Relaxed structures from a DFT study of interstitial H near the interface of nitrided SiO2 on Si0.75Ge0.25(110) strained to Si

They can include metastable forms and reference structures, such as a clean host or a free molecule. Learned potentials proposed many of the starting structures, and made any amorphous part.

A periodic cell (Ge48H9N16O136Si262, charge -1), relaxed in HSE06:
471
Lattice="10.8886 11.5491 0 -10.8886 11.5491 0 -0.7137 -0.4219 31.6983" pbc="T T T"
Si 1.364 7.785 0.519
Si 1.371 19.31 0.509
Si 2.546 17.197 0.643
Si 2.464 5.616 0.666
Si -4.16 7.484 0.939
Si 6.719 7.482 0.915
Si -8.061 9.526 0.892
Si 2.83 9.547 0.886
Si -4.328 11.324 0.933
Si -3.13 13.313 0.857
Si -2.905 17.047 0.921
Si -2.87 5.524 0.993
Si -2.898 9.451 1.046
Si -9.629 11.334 0.996
Si 6.579 11.313 0.989
Si 1.298 11.386 0.966
Si 7.802 13.294 0.98
Si 2.452 13.464 1.005
Si 1.013 3.803 1.061
Si 7.999 9.436 1.056
Si -8.539 13.426 1.071
Si -4.368 15.243 1.142
Si 1.116 15.395 1.067
Si 6.578 15.259 1.212
Ge -0.062 7.617 2.632
Ge -0.064 19.142 2.616
Si 3.751 5.699 2.731
Si -1.562 13.331 2.702
Si 3.798 17.255 2.728
Si -1.559 1.768 2.796
Si -1.539 17.227 2.82
Si -1.524 5.705 2.88
Ge -5.567 7.526 2.876
Ge 5.298 7.513 2.851
Si -6.916 9.487 2.905
Si -1.502 9.528 2.907
Si 3.968 9.49 2.905
Si -5.655 11.418 2.878
Si -0.132 11.439 2.868
Si 5.237 11.414 2.909
Si -7.095 13.282 2.931
Si 3.816 13.292 2.926
Si -0.254 15.29 2.926
Si -1.507 21.045 2.921
Si -0.149 22.959 2.905
Si -0.277 3.747 2.971
Ge -5.787 15.287 2.998
Ge 5.133 15.288 3.042
Si 2.507 5.669 4.733
Si 1.151 7.567 4.741
Si 7.962 13.346 4.735
Si -2.928 13.354 4.668
Si 2.522 17.214 4.713
Si 1.152 19.101 4.729
Si 1.162 3.749 4.813
Si -2.885 5.679 4.81
Si 6.609 7.535 4.843
Ge -8.356 9.483 4.813
Ge -2.897 9.506 4.846
Ge 2.531 9.493 4.812
Ge 7.978 9.489 4.85
Si 1.106 11.41 4.849
Si 6.601 11.449 4.813
Si -4.288 11.456 4.787
Si -4.255 15.296 4.828
Si 1.162 15.3 4.795
Si -2.886 17.219 4.77
Si -4.264 7.551 4.863
Si -9.779 11.395 4.866
Ge -8.406 13.323 4.891
Ge 2.488 13.329 4.876
Si 6.646 15.297 4.874
Ge -1.593 1.775 6.724
Si -1.551 5.692 6.734
Si 3.901 5.652 6.662
Si -0.195 7.595 6.701
Ge -1.598 13.331 6.679
Si -1.556 17.238 6.706
Si 3.903 17.201 6.657
Si -0.193 19.138 6.691
Ge -0.178 3.752 6.776
Si -5.637 7.576 6.763
Si 5.248 7.574 6.754
Si -6.972 9.5 6.771
Si -1.561 9.492 6.816
Si 3.915 9.503 6.77
Si -5.592 11.403 6.76
Si -0.219 11.392 6.762
Si 5.294 11.403 6.776
Ge -6.962 13.356 6.836
Ge 3.926 13.359 6.832
Si -5.59 15.308 6.755
Ge -0.177 15.303 6.757
Si 5.3 15.31 6.782
Si -1.565 21.03 6.815
Si -0.22 22.931 6.777
Ge 2.533 5.661 8.639
Si 1.15 7.608 8.645
Ge 2.534 17.21 8.635
Si 1.149 19.155 8.64
Si 1.169 3.709 8.737
Ge -2.922 5.67 8.686
Si -4.312 7.607 8.712
Si 6.575 7.607 8.703
Si -8.335 9.48 8.69
Si -2.917 9.499 8.735
Si 2.551 9.483 8.688
Si 7.972 9.497 8.736
Ge -9.725 11.42 8.72
Si -4.265 11.417 8.703
Ge 1.162 11.426 8.71
Si 6.623 11.416 8.715
Si -2.935 13.344 8.675
Si 7.953 13.343 8.706
Si -4.28 15.263 8.685
Si 1.166 15.259 8.725
Si 6.609 15.262 8.707
Ge -2.922 17.219 8.665
Si -8.357 13.369 8.773
Si 2.532 13.372 8.768
Si -1.573 1.792 10.629
Si 3.889 5.694 10.599
Si -5.647 7.592 10.643
Si -0.161 7.633 10.619
Si 5.24 7.593 10.637
Si -7.039 9.467 10.649
Si 3.848 9.469 10.646
Si -1.576 13.342 10.607
Si -0.179 15.232 10.64
Ge -5.653 15.283 10.637
Si 3.887 17.243 10.599
Si -0.16 19.182 10.615
Si -0.178 3.682 10.652
Ge -1.51 5.665 10.666
Si -1.56 9.511 10.658
Si -11.102 11.426 10.675
Ge -5.659 11.415 10.672
Si -0.215 11.428 10.665
Ge 5.227 11.415 10.678
Si -7.048 13.354 10.706
Si 3.839 13.355 10.705
Ge 5.234 15.284 10.651
Ge -1.512 17.215 10.65
Si -1.56 21.058 10.659
Ge 2.489 5.676 12.528
Si -2.941 13.344 12.527
Si 7.947 13.344 12.542
Ge 2.488 17.225 12.528
Si 1.15 3.69 12.581
Ge -2.946 5.665 12.642
Si -4.335 7.6 12.588
Si 1.123 7.636 12.589
Si 6.553 7.601 12.582
Si -8.357 9.514 12.594
Ge -2.922 9.512 12.638
Si 2.529 9.515 12.59
Ge 7.966 9.513 12.637
Si -9.715 11.422 12.579
Si 1.17 11.423 12.57
Si -4.289 15.242 12.585
Si 1.147 15.24 12.572
Si 6.6 15.242 12.595
Ge -2.947 17.216 12.628
Si 1.123 19.185 12.587
Si -4.302 11.456 12.654
Si 6.586 11.457 12.659
Si -8.361 13.332 12.656
Si 2.524 13.333 12.652
Ge -1.605 1.803 14.508
Si -0.236 3.748 14.467
Ge 3.931 5.658 14.49
Si -5.629 7.648 14.531
Si -0.222 7.598 14.533
Si 5.258 7.65 14.526
Si -6.988 9.56 14.519
Si 3.898 9.561 14.514
Ge -11.063 11.399 14.547
Ge -0.177 11.399 14.539
Ge -1.607 13.352 14.496
Si -5.656 15.217 14.479
Si 5.231 15.217 14.483
Si -0.238 15.297 14.457
Ge 3.93 17.207 14.491
Si -0.222 19.149 14.531
Si -1.55 5.671 14.576
Si -1.579 9.493 14.624
Si -5.598 11.434 14.638
Si 5.287 11.435 14.639
Si -7.023 13.313 14.615
Si 3.861 13.315 14.613
Si -1.551 17.22 14.562
Si -1.578 21.043 14.622
Si 1.102 15.281 16.344
Si 1.107 3.728 16.35
Si 2.492 5.602 16.366
Ge 1.269 7.625 16.402
Si -4.232 7.67 16.424
Si 6.659 7.67 16.415
Si 2.577 9.604 16.443
Si -4.362 15.243 16.398
Si 6.528 15.244 16.4
Si 2.491 17.152 16.367
Ge 1.273 19.178 16.399
Ge -2.987 5.648 16.504
Si -8.307 9.605 16.451
Si 1.102 11.424 16.549
Ge -2.969 13.338 16.52
Ge 7.921 13.338 16.529
Si -8.467 13.366 16.504
Si 2.417 13.371 16.5
Ge -2.988 17.198 16.489
Si -2.822 9.522 16.63
Si 8.066 9.525 16.625
Si -9.785 11.423 16.559
Si -4.313 11.352 16.667
Si 6.573 11.353 16.665
Si 3.91 5.648 18.176
Si -5.687 7.576 18.212
Si 5.206 7.573 18.203
Si 3.907 17.199 18.18
Si -0.163 3.781 18.291
Si -1.454 5.709 18.312
Si -5.697 15.267 18.296
Si -0.172 15.34 18.284
Si 5.196 15.275 18.295
Si -1.455 17.273 18.295
Si -1.549 1.879 18.435
Si -0.02 7.519 18.37
Si 3.789 9.392 18.442
Si -7.159 13.332 18.444
Si 3.73 13.343 18.436
Si -1.551 13.431 18.426
Si -0.013 19.078 18.367
Si -0.253 -0.059 18.532
Si -7.106 9.393 18.459
Si -0.255 11.491 18.519
Si 5.056 11.454 18.542
Si -1.417 9.397 18.595
Si -5.827 11.448 18.55
Si -1.419 20.95 18.588
O 0.935 3.98 19.518
O 0.928 15.548 19.506
O -4.583 15.558 19.507
O 6.317 15.577 19.497
O 3.182 5.856 19.636
O -8.166 8.925 19.647
O 2.729 8.911 19.623
H -2.406 13.487 19.644
O 3.178 17.403 19.639
H -2.399 1.939 19.655
O -4.959 7.48 19.678
O 5.928 7.473 19.673
O -10.188 11.784 19.837
O 0.711 11.799 19.81
O -1.825 5.931 19.924
O -1.844 17.515 19.9
N 0.639 7.107 19.973
O -2.273 9.057 19.965
N 0.639 18.67 19.976
O -2.282 20.616 19.955
O -5.273 11.965 20.068
O 5.611 11.971 20.055
N -7.746 12.952 20.099
N 3.144 12.977 20.091
Si 1.844 8.089 20.731
Si 1.646 12.621 20.833
Si 1.845 19.64 20.753
Si -9.238 12.596 20.855
Si -0.627 17.916 20.936
Si -0.61 6.352 20.954
Si -6.288 12.842 21.035
Si 4.604 12.856 21.026
Si 1.043 3.925 21.141
Si 1.016 15.489 21.132
Si -4.921 15.595 21.1
Si 5.983 15.609 21.093
Si 3.431 5.704 21.231
Si 3.425 17.247 21.235
Si -4.99 7.151 21.255
Si 5.9 7.152 21.251
O -5.969 14.402 21.308
O 4.939 14.414 21.291
O 0.901 2.351 21.491
N -5.718 5.563 21.513
Si -2.358 8.478 21.485
O 0.874 13.912 21.467
N -5.715 17.11 21.515
Si -2.362 20.044 21.478
O 1.102 9.265 21.571
O 1.11 20.799 21.624
O 2.505 4.442 21.651
O -3.478 7.34 21.716
O 2.477 15.999 21.651
O -3.481 18.906 21.713
N -0.219 4.901 21.818
N -0.269 16.452 21.786
O -3.569 3.599 21.89
N 2.812 7.185 21.889
O -1.066 7.589 21.906
O -3.594 15.111 21.901
N 2.818 18.727 21.899
O -1.073 19.151 21.895
O -5.759 8.304 22.096
O 5.126 8.305 22.087
O -8.892 11.664 22.114
O 1.982 11.691 22.094
O -2.601 9.782 22.38
O 8.299 9.8 22.372
O -6.224 12.208 22.511
O 4.669 12.228 22.497
O -2.666 12.472 22.536
O 8.224 12.499 22.474
Si 1.697 10.244 22.706
Si -9.173 10.225 22.756
Si -3.097 2.458 22.97
Si -7.084 8.118 23.007
Si 3.787 8.151 22.98
Si -3.119 13.986 22.994
O 3.071 9.572 23.222
O -7.805 9.537 23.28
Si -2.85 11.041 23.337
Si 8.043 11.082 23.298
Si -0.952 16.095 23.35
Si -0.879 4.516 23.382
O -1.725 3.121 23.543
O -1.764 14.683 23.556
O -1.979 17.248 23.829
O -1.885 5.675 23.879
O 0.65 10.416 23.884
O -4.357 11.053 23.936
O 6.543 11.083 23.905
Si -5.391 12.303 23.896
Si 5.506 12.337 23.884
O -4.439 13.659 23.936
O 6.475 13.683 23.908
O -10.194 10.431 23.954
O 0.471 4.448 24.286
O 0.383 16.073 24.252
O -6.652 7.53 24.451
O 4.185 7.609 24.452
O 9.077 10.968 24.519
O -1.833 10.878 24.568
O -4.206 18.419 24.701
O -4.134 6.821 24.754
Si -0.342 10.604 25.113
O -6.484 12.197 25.093
O 4.417 12.236 25.064
Si -2.798 17.741 25.144
Si -0.355 22.225 25.128
Si -2.732 6.13 25.193
Si -5.566 6.923 25.509
Si 5.289 7.04 25.499
O 0.636 18.454 25.53
O 0.774 6.777 25.628
Si 0.832 16.832 25.597
Si 0.91 5.146 25.669
O -6.048 5.46 25.912
O 4.771 5.587 25.925
O 2.327 16.404 25.912
O -1.953 18.891 25.895
O 0.047 0.44 25.988
O -1.85 7.248 25.956
O -0.226 9.266 26.016
O 0.071 11.91 25.97
H -3.068 16.602 26.028
O 2.382 4.613 26.082
H -3.01 4.975 26.052
O -0.322 20.911 26.072
Si -0.369 7.697 26.376
Si -0.476 19.326 26.355
O -5.867 10.14 26.548
O 4.985 10.198 26.541
Si -6.747 11.467 26.518
Si 4.216 11.612 26.551
O -0.249 4.697 26.709
Si 3.714 16.206 26.749
O -0.263 16.352 26.691
Si 3.82 4.715 26.854
O -5.354 7.729 26.914
O 5.539 7.812 26.908
O -8.26 11.007 26.92
O 4.146 14.696 26.902
O 2.687 11.194 26.99
O -6.218 14.895 27.064
Si -0.414 12.346 27.449
Si -0.415 0.785 27.5
O -1.894 11.681 27.6
O -0.478 13.934 27.637
Si -5.244 9.154 27.652
Si 5.622 9.247 27.655
O 8.995 11.688 27.65
O -6.209 12.409 27.698
O 4.912 12.496 27.664
O -0.407 2.354 27.812
O -3.716 9.638 27.882
O 7.146 9.716 27.925
O -0.319 19.03 27.935
O -0.213 7.484 27.971
H 6.221 14.856 28.003
Si -0.172 15.469 28.025
Si -0.178 3.918 28.108
O 3.512 16.96 28.191
O 3.578 5.355 28.325
Si -6.05 13.875 28.312
Si 5.027 14.026 28.283
Si -8.969 10.679 28.357
Si 1.954 10.812 28.387
O -10.242 11.647 28.516
O 0.641 11.74 28.524
O -9.376 9.139 28.61
O 1.527 9.257 28.616
Si -2.667 10.648 28.57
Si 8.255 10.64 28.635
O 1.276 4.212 28.718
O 1.288 15.642 28.655
O -1.254 4.528 29.141
O -6.05 9.193 29.088
O 4.806 9.242 29.085
O -1.246 16.07 29.08
Si 0.75 7.938 29.18
O -4.699 13.825 29.196
Si 0.675 19.391 29.153
O -1.496 21.205 29.231
O -1.525 9.739 29.254
O -7.253 14.284 29.291
O 3.791 14.545 29.272
Si 2.337 16.719 29.277
Si 2.33 5.256 29.357
O 1.677 18.184 29.432
O 1.805 6.765 29.49
O -7.902 11.01 29.548
O 2.999 11.091 29.61
O -3.445 11.541 29.668
O 5.81 13.328 29.735
O -2.57 2.503 29.914
O 7.661 11.463 29.873
O -2.293 13.938 29.979
Si -3.627 13.069 30.175
Si -6.863 9.978 30.267
Si 4.028 10.021 30.288
Si 7.207 12.955 30.343
Si -1.734 15.374 30.446
Si -1.835 3.81 30.466
N -0.061 8.065 30.715
H -8.173 12.534 30.726
H 2.923 12.59 30.72
N -0.082 19.555 30.714
Si -1.18 9.368 30.779
Si -7.461 14.664 30.845
Si 3.567 14.75 30.832
Si -1.188 20.868 30.774
N 2.642 4.66 30.937
N 2.658 16.234 30.9
O -5.888 10.858 31.204
O -2.781 16.34 31.214
O -2.737 4.872 31.286
O -7.737 9.05 31.277
O 3.13 9.066 31.259
O 5.025 10.809 31.271
O -0.631 3.295 31.411
H -5.751 7.09 31.435
H 5.129 7.12 31.41
N -8.264 13.287 31.4
N 2.791 13.342 31.39
O -0.506 15.017 31.403
O -2.557 8.955 31.487
O -0.532 10.692 31.468
O -6.016 14.904 31.503
O -2.565 20.46 31.487
O -0.537 22.185 31.474
O 4.906 15.13 31.636
